Simulation summary

Interstitial zinc (Znᵢ) diffusion in ZnRuO₄ (#13) (ion charge: 2, path: the easiest) was studied in HSE06 on a learned potential's paths, where its diffusion barrier equals 0.44 eV. Within DFT-r2SCAN, interstitial carbon (Cᵢ) diffusion in β-gallium oxide (q=0) (remark: this method missed its lab check) is found to have a barrier height for migration in the [0 1 0] direction of 1.81 eV. Within DFT-HSE06, interstitial manganese (Mnᵢ) diffusion in gallium antimonide (GaSb) (q=+2, unpaired electrons: 5) is found to have an E_m (3D) of 0.51 eV. Within r2SCAN+U on a learned potential's paths, V_O migration in Ba₄Mn₃O₁₀ (#64) (ion charge: -2, path: the easiest) is found to have a diffusion barrier of 0.59 eV.